Calculated properties

compound	symmetry	theory	average volume per atom [Å³/atom]
MoTaC	No. 129	revTPSS	12.7
ilmenite-type MnNiO3	-	r²SCANh	9.3
NaP3H2	No. 9	DFT-r2SCAN	20.0
Sn3TiO5	No. 26	DFT-r2SCAN	15.6
LiTiO2F	C2/m	r²SCAN+rVV10	10.5
MnAuSe2	P63/mmc	DFT-r2SCAN	23.4
V7Sc4C9	No. 8	DFT-r2SCAN	11.0
Zn2Cu6Os6Ru3NiH2	No. 156	DFT-r2SCAN	12.1
WTi3SiB7	No. 63	DFT-PBEsol	9.0
Al4Ru4Fe4Nb3Ta	No. 215	DFT-r2SCAN	13.7
Be4HgTe5	No. 21	r²SCAN+rVV10	24.6
ordered GaSb0.5As0.5	No. 122	r²SCAN+rVV10	25.3
KAgBeSiS4	I-4	DFT-r2SCAN	20.6
Cr4O11As2	No. 2	DFT-r2SCAN	10.7
Ti3Zn2O8	No. 186	DFT-r2SCAN	10.9
BaBON	No. 167	DFT-HSE06	15.0